{"formula": "monoclinic ordered SrCaMg0.5Cd0.5P2", "sg": "Cm", "xc": "r2SCAN", "transverse wave speed cT in a polycrystalline solid [km/s]": 3.116, "elastic Debye temperature θD [K]": 351.1}